{"compound": "α-cristobalite SiO2(101) with 4.9 single Si-OH groups per nm²", "system": "etch step (*O)SiF3 + HF(g) + HF(g) → *OH + HF(g) + SiF4(g) (HF breaking the last Si-O back bond, with a second HF as the proton's relay; once the site has reacted with 2 HF), 1.63 nm² cell", "method": "RPBE//r2SCAN+rVV10", "remark": "not checked against measurements", "total adsorption energy of both molecules before reaction, negative if bound [eV]": -0.69, "reaction energy from the separated reactants to the separated products [eV]": -0.47, "lowest reaction energy found among the sites, separated reactants to separated products [eV]": -0.52, "energy of reaction from the isolated reactants to the adsorbed products, without desorption [eV]": -0.56, "desorption energy of the two gaseous products together [eV]": 0.09}